Calculated properties

Q: What does rev-vdW-DF2 give for SiH2N(CH3)2(ads) → N(CH3)2(ads) + SiH2(ads) on NbSi2(10-12) with Si termination (remark: the barrier may be too low, as DFT didn't follow the whole path)?
A: The N–Si distance in the transition state, breaking bond is 2.92 Å, the imaginary frequency of the transition state (magnitude, rigid slab) is 35 cm^-1, the q_Bader(ads) at the TS is -0.93 e and the ΔZPE‡ (forward) is -0.08 eV.

Task: estimate the scalar-relativistic r²SCAN result for an isolated S⁰–V⁰ atom pair (for the lowest state found, signed by the polarity of the vanadium end).
Answer: dipole at 1.1 Å internuclear separation -0.53 D, dipole at 1.2 Å internuclear separation 0.20 D, dipole at 1.3 Å internuclear separation 0.95 D, dipole at 1.4 Å internuclear separation 1.75 D, dipole at 1.5 Å internuclear separation 2.35 D and dipole at 1.6 Å internuclear separation 2.89 D

Q: What does scalar-relativistic PBE0 give for an isolated Rb⁰–Ru⁰ atom pair (lowest-energy state found, with respect to the isolated atoms) (remark: not checked against measurements)?
A: The pair interaction energy at an interatomic distance of 1.3 Å is 48.63 eV, the pair interaction energy at an interatomic distance of 1.4 Å is 31.24 eV, the pair interaction energy at an interatomic distance of 1.5 Å is 19.60 eV, the pair interaction energy at an interatomic distance of 1.6 Å is 12.03 eV, the pair interaction energy at an interatomic distance of 1.8 Å is 4.171 eV and the pair interaction energy at an interatomic distance of 2 Å is 1.317 eV.

Q: What does B3LYP-D4/C-PCM with no outer waters give for [CrF3(OH)(H2O)2]⁻(aq) (octahedral coordination, spin quartet)?
A: The oxygen–hydrogen bond length for the most positive hydrogen is 0.972 Å, the zero point energy EZP is 177.6 kJ/mol and the coordination number of the Cr center is 6.

Task: estimate the LDA result for ZrO2 (Pca2₁) (in-plane lattice fixed to the polar phase's (111) plane at +3% biaxial strain, most stable orientation of this phase) (remark: not checked against measurements).
Answer: energy referenced to the polar Pca21 film 0.0 meV per formula unit

Task: estimate the optB88-vdW//r²SCAN+rVV10 result for the reaction Cl* + SiMe3(NMe2) → NMe2* + SiMe3Cl (SiMe3(NMe2) = (dimethylamino)trimethylsilane) on dimerized Si(100)-(2×1) surface saturated with one Cl atom per dimer atom (lateral cell area: 1.18 nm²) (remark: r2SCAN+rVV10 missed its lab check on barriers; a higher saddle may lie on the way).
Answer: activation barrier relative to the adsorbed state 1.87 eV and ΔETS (vs. separated reactants) 1.24 eV

Task: estimate the LAK on r²SCAN geometries result for an O atom (bonded to 2 In and 2 Zn; to 3 In and 1 Zn without the defect; 3.67 Å from the defect) at interstitial H (charge +1; as a hydroxyl; nearest metals Zn at 2.4 Å, In at 2.5 Å, Ga at 2.6 Å, Ga at 2.9 Å and In at 2.9 Å) in non-crystalline In–Ga–Zn oxide with [In]:[Ga]:[Zn] = 3:1:2 (remark: such values missed their lab check; a learned potential made the glass; includes a lasting rearrangement of the glass).
Answer: ¹⁷O quadrupole coupling constant (C_Q) -2.34 MHz

Task: estimate the r2SCAN result for an O atom (bonded to 4 In; 3.02 Å from the defect) at an O vacancy holding two H (charge +2; as one H on metal and a hydroxyl; the missing O was bonded to 3 In; nearest metals In at 1.8 Å, In at 2.2 Å, In at 2.3 Å, In at 3.7 Å and In at 3.7 Å) in amorphous InGaO_x (In/Ga = 3/1) (remark: not checked against measurements; a learned potential made the glass; without the cell's charged background, about 0.2 eV higher per unit of positive charge; with the core hole its sign may differ).
Answer: O 1s binding energy shift in the initial-state approximation, relative to the O mean in the pristine film 0.36 eV and initial-state contribution to the O 1s binding energy shift, referenced to the same atom with no defect present 0.01 eV

Q: What does HSE06 on r²SCAN geometries give for a Zn atom (neighbours O at 1.93, 1.98, 2.07 and 2.14 Å; nearest metal Ga at 3.06 Å; 2.06 Å from the defect) at an O vacancy (charge +2; the missing O was bonded to 1 Ga and 3 Zn; nearest metals Zn at 2.1 Å, Zn at 2.1 Å, Ga at 2.1 Å, Zn at 2.3 Å and Ga at 3.1 Å) in glassy InGaZnO4 (remark: such values missed their lab check; a learned potential made the glass)?
A: The ⁶⁷Zn C_Q is -15.0 MHz and the electric field gradient asymmetry parameter is 0.83.

Task: estimate the LAK on r²SCAN geometries result for an In atom (bonded to 5 O; 3.75 Å from the defect) at interstitial H (charge +1; as a hydroxyl; nearest metals Ga at 2.5 Å, Zn at 2.7 Å, In at 2.8 Å, Ga at 3.4 Å and Ga at 3.4 Å) in amorphous In-Ga-Zn oxide (In:Ga:Zn = 1:3:2) (remark: such values missed their lab check, which had only other elements; a learned potential made the glass).
Answer: ¹¹⁵In NMR quadrupolar coupling parameter C_Q -304 MHz

Q: What does scalar-relativistic r²SCAN give for an isolated Pd⁰–Ir⁰ atom pair (lowest-energy state found, with respect to the isolated atoms) (remark: not checked against measurements; lacks spin-orbit coupling, which matters here)?
A: The pair interaction energy at an interatomic distance of 1.1 Å is 155.3 eV, the pair interaction energy at an interatomic distance of 1.2 Å is 96.55 eV, the pair interaction energy at an interatomic distance of 1.3 Å is 59.98 eV, the pair interaction energy at an interatomic distance of 1.4 Å is 36.41 eV, the pair interaction energy at an interatomic distance of 1.5 Å is 21.49 eV and the pair interaction energy at an interatomic distance of 1.6 Å is 12.12 eV.

Task: estimate the r²SCAN+rVV10 result for one H2 molecule in AlN with an amorphous structure (at the saddle point of the hop through one cell's limiting aperture, a ring window of 3 Al and 3 N atoms, centered 1.63 Å from the closest atom of the undeformed glass, nearest contact H–N 1.67 Å) (remark: a learned potential made the glass; for the intact gas, which may also react with the glass).
Answer: sum of the net Bader charges of the molecule's atoms -0.21 e, guest molecule bond length 0.750 Å, max. glass-atom displacement 0.19 Å and E_strain (glass) 0.86 eV

Task: estimate the ωB97X-D3(BJ) result for gaseous GeH2(CF3)⁺ (singlet, cation of: dihydrido(trifluoromethyl)germanium).
Answer: distance between the central Ge atom and a coordinating H atom 1.520 Å, distance between the germanium and carbon atoms 2.015 Å, carbon–germanium–hydrogen angle 119 deg and ∠H–Ge–H 122 deg

Task: estimate the rev-vdW-DF2//r²SCAN+rVV10 result for the reaction C3H7Cl2Si* + H2O → C3H8Cl2OSi + H* at a full inhibitor layer of trichloro(propyl)silane (bound by Si(nPr)Cl3 + H* → SiC3H7Cl2* + HCl; 2.6 per nm²) on a-Si3N4 with an areal density of 4.3 per nm² for NH2 and 4.3 per nm² for NH (lateral cell area: 1.16 nm²) (remark: r2SCAN+rVV10 missed its lab check on layers' densities and losses; its edge-sharing tetrahedra may be unusually reactive; one patch of a glass that a learned potential made; the slab has a lower form).
Answer: ΔE, separated reactants → adsorbed products -0.59 eV, reaction energy between isolated reactants and isolated products 0.13 eV and desorption energy of the gaseous by-product 0.72 eV

Task: estimate the r²SCAN+rVV10 result for ZnCl2 adsorbed on α-cristobalite SiO2(101) with 4.9 single silanols per nm² (coverage 0.61 per nm², intact).
Answer: shortest Zn-O bond length between adsorbate and surface 2.12 Å, shortest donor-H-to-acceptor distance in O-H···Cl hydrogen bonds from the surface 2.12 Å and largest Zn-Cl bond length change upon adsorption 0.109 Å

Task: estimate the optB88-vdW//rev-vdW-DF2 result for W(CH3)3(ads) → W(CH3)2(ads) + CH3(ads) on W(110) (remark: the same calculation in rev-vdW-DF2 missed its lab check).
Answer: transition-state energy relative to the adsorbed reactant 0.18 eV

Q: What does scalar-relativistic Hartree-Fock give for an isolated pair of neutral Al and Xe atoms (lowest electronic state found, relative to the separate atoms) (remark: not checked against measurements)?
A: The pair interaction energy at an interatomic distance of 3.25 Å is 0.244 eV and the pair interaction energy at an interatomic distance of 3.5 Å is 0.131 eV.

Q: What does r²SCAN + a Boltzmann size-effect model give for Li2MgIn in Fm-3m ((001) top surface, current along [110], single crystal with fully diffuse surfaces) (remark: not checked against measurements; its bulk resistivity comes from a calculation that missed its lab check)?
A: The ρ_film (5 nm, 295 K) is 17.3 uOhm cm, the ρ_film (10 nm, 295 K) is 13.4 uOhm cm and the ρ_film (20 nm, 295 K) is 11.1 uOhm cm.

Q: What does RPBE//rev-vdW-DF2 give for the reaction SiH2Cl2* → SiH2Cl* + Cl* on Co/Si-terminated CoSi(100) precovered with 8.5 Cl per nm² (simulation cell of 1.17 nm² in the surface plane) (remark: the layer rearranges into a higher form than its reference, and a lower one may exist; it binds differently on the clean surface)?
A: The change in transition-state energy from the clean surface, with both energies relative to the gas is 4.75 eV.

Task: estimate the r2SCAN result for an O vacancy with added 2 H near the interface of amorphous Al2O3 on amorphous InGaZnO4 (0.2 Å into the amorphous InGaZnO4 from interface 1) (remark: one site in one model; the glass itself may hold the carrier; the passivant doesn't stay bonded at the defect; an unsure charge correction; its depth differs with its charge; the same calculation in HSE06 missed its lab check).
Answer: +4/+2 trap level above the valence band edge of amorphous InGaZnO4 1.46 eV

Task: estimate the a collision-limit estimate on CCSD(T)//PBE0-D3(BJ) result for the gas-phase reaction VI → V + I (remark: not checked against measurements; a ground state's spin is unsure; a large T1 diagnostic).
Answer: upper bound on log10(k∞/s⁻¹) at 200 °C -15.4, upper bound on log10(k∞/s⁻¹) at 300 °C -10.2 and upper bound on log10(k∞/s⁻¹) at 400 °C -6.6

Task: estimate the harmonic transition-state theory on r²SCAN+rVV10//rev-vdW-DF2 result for the reaction Ni(CO)4* → Ni(CO)3* + CO* on Al/Ni-terminated NiAl(110) precovered with 5.3 CH3 per nm² (simulation cell of 0.94 nm² in the surface plane) (remark: the same calculation in rev-vdW-DF2 missed its lab check on clean surfaces' barriers; the layer rearranges into a lower form than its reference; counts from the reactant's rearranged layer; the top may be too high, as its layer is in a higher form than the reactant's; may be too fast, as any rise to the separated fragments isn't counted).
Answer: log10(kf/s⁻¹) at 200 °C 11.1, log10(kf/s⁻¹) at 300 °C 10.9 and log10(kf/s⁻¹) at 400 °C 10.8

Task: estimate the PBEsol on HSE06 geometries result for a tungsten interstitial (W_i) in α-aluminum(III) oxide in No. 167 (net charge +1, spin state S = 1/2, defect symmetry ~Ci).
Answer: total spin population on the Al atoms 0.05 electrons, total spin population on the O atoms 0.27 electrons and total spin population on the W atoms 0.68 electrons

Task: estimate the a collision-limit estimate on ωB97M-V//PBE0-D3(BJ) with Lindemann falloff result for the gas-phase reaction Al(N(CH3)2)2(iPr-amd) → Al(N(CH3)2)(iPr-amd) + N(CH3)2 (iPr-amd: N,N'-diisopropylacetamidinate) (remark: not checked against measurements).
Answer: log10 of an upper bound on the rate constant in s⁻¹ at 300 °C, in 100 Pa of N2 -17.0